Q: What does r²SCAN give for Al2BeO6Ti (P21, No. 4)?
A: The density is 3.89 g/cm³, the energy above competing phases is 42 meV/atom and the cohesive energy is 6.49 eV/atom.

Q: What does r2SCAN+U give for Fe3Li3Mo2O12 (I-4m2, No. 119) (remark: the magnetic order is undecided)?
A: The largest atomic moment is 3.95 μB, the magnetisation is 0.26 T, the size of the spin polarisation at Fermi level is 22 % and the lead of parallel spins over the best other order is -22 meV per magnetic atom.

Task: estimate the r²SCAN result for Ga6Pt7Sc4 (R3m, No. 160).
Answer: volume 17.2 Å³/atom

Q: What does HSE give for Ga2P4Sr3 (C2/c, No. 15)?
A: The calculated least direct gap is 1.88 eV.

Q: What does r2SCAN+rVV10 give for AgPbSbSe3 (Cm, No. 8)?
A: The calculated band gap is 0.47 eV.

Task: estimate the r2SCAN+U result for LiMnNi2O4 (C2/c, No. 15).
Answer: density 5.56 g/cm³ and energy above competing phases 47 meV/atom

Q: What does r2SCAN+U give for LiMn2O2(AsO4) (P-1)?
A: The formation energy is -1.91 eV/atom.

Q: What does r2SCAN+U+rVV10 give for F8Fe3 (C2/m, No. 12)?
A: The formation energy is -2.53 eV/atom.